Task: estimate the WC result for Ni₈P (I4/mmm).
Answer: electronic density of states near the Fermi level (within about 0.2 eV) 1.232 states/eV per atom, spin polarization near the Fermi level -43.49 % and maximum atom-resolved spin moment 0.340 μ_B

Q: What does DFT-PBEsol give for BeHgPb₂S₄ (P4̄2m) (remark: doubtful: the gap is so narrow that the bands may be inverted)?
A: The mh* (harmonic average over directions) is 0.516 m₀.

Task: estimate the DFT-HSE06 result for Y₃Zr₃TaN₈ (R3̄m).
Answer: electronic density of states near the Fermi level (within about 0.4 eV) 0.136 states/eV per atom

Task: estimate the DFT-r2SCAN result for the (110) surface of Ca₃LaGe₂ (Pmc2₁) (8.5 Å film).
Answer: work function φ 3.12 eV

Q: What does r²SCAN+SOC give for the (010) surface of Pb₄SnS₄Se (Cm) (8.4 Å film) (remark: doubtful: it includes the strain energy of another functional's geometry)?
A: The specific surface energy is 0.19 J/m^2.

Task: estimate the DFT (LDA) result for As substituting for Ge in Sc4GeTe3 (Cmmm) (1 in 4) (remark: doubtful: it includes the strain energy of another functional's geometry).
Answer: ΔE_sub -1.04 eV

Q: What does rSCAN give for Co₁₀CuNi (Cm)?
A: The electronic density of states near the Fermi level (within about 0.4 eV) is 0.816 states/eV per atom, the spin polarization near the Fermi level is -68.13 % and the maximum atom-resolved spin moment is 1.922 μ_B.

Task: estimate the optB88-vdW result for a neutral Cu antisite on the Al site in Nb₂CuAl₃ (R3̄m) (24-atom cell, from the pure elements) (remark: doubtful: it includes the strain energy of another functional's geometry).
Answer: E_f 0.77 eV

Q: What does r²SCAN+rVV10 give for Ge₂SbAsF₁₀ (P1) (remark: doubtful: two programs disagree under rev-vdW-DF2)?
A: The unit cell dimension a is 5.515 Å.

Q: What does DFT-PBEsol give for LaGa (Cmcm)?
A: The E_form is -0.59 eV atom⁻¹.

Task: estimate the mBEEF result for MnNiCo₆B₄ (Amm2).
Answer: electronic density of states near the Fermi level (within about 0.4 eV) 0.577 states/eV per atom, spin polarization near the Fermi level -35.19 % and maximum atom-resolved spin moment 3.234 μ_B

Q: What does r²SCAN+SOC give for a neutral missing La atom (next to 4 As and 2 Se) in La₄As₃Se (P2/c) (32-atom cell, from the pure elements) (remark: doubtful: it includes the strain energy of another functional's geometry)?
A: The E_f is 4.57 eV.

Task: estimate the DFT-r2SCAN result for a thin film exposing the (110) face of ordered Rb₀.₂K₀.₈F (about 11 Å thick ({321} on the underlying cubic axes)).
Answer: calculated energy band gap 5.06 eV

Task: estimate the DFT-r2SCAN result for Al at the Ti position in a sheet of HfTi₂Te₆ (1 in 8).
Answer: calculated energy separation between the highest filled and lowest empty states 0.000 eV

Q: What does PET-OMAD-S (machine-learned potential) give for ZnSiSbAs (I212121)?
A: The V/N is 24.1 Å^3/atom.

Task: estimate the DFT (LDA) result for the (010) surface of CsAsH (C2/m) (11.3 Å film).
Answer: electron affinity 2.03 eV

Q: What does DFT-HSE06 give for Zr₃ZnO (Cmcm)?
A: The V/N is 16.9 Å^3/atom.

Task: estimate the DFT-HSE06 result for a thin film exposing the (001) face of MnO₂ (about 10 Å thick, with S for the outermost O) (remark: doubtful).
Answer: electron affinity 5.53 eV

Q: What does rVV10 give for TiZrTaSe₆ (R3)?
A: The E_form is -1.03 eV atom⁻¹.

Task: estimate the DFT-HSE06 result for the (112̄0) surface of KNaGe₂As₂ (P3m1) (7.6 Å film).
Answer: specific surface energy 0.46 J/m^2

Task: estimate the DFT-PBEsol result for Re at the Mg position in Mg₂C₃ (Pnnm) (4.17% Re).
Answer: M_tot per cell 1 μ_B and maximum atom-resolved spin moment 0.274 μ_B

Task: estimate the PET-OMat-S (machine-learned potential) result for B at the Al position in NiAs-type AlP (1 in 18).
Answer: ΔE_sub 2.13 eV

Task: estimate the DFT-PBEsol result for PbSiGe₃O₉ (P6̄c2).
Answer: E_form -1.87 eV atom⁻¹

Q: What does DFT-HSE06 give for LaN₂ (Fm3̄m)?
A: The calculated energy band gap is 0.00 eV.